Compound  Space group  System  Method  IP [eV]
MgHgSn2As4(110) surface  I-4  outermost layer MgSnAs2, subsurface HgSnAs2, from the bulk band edges  r²SCAN+rVV10  5.02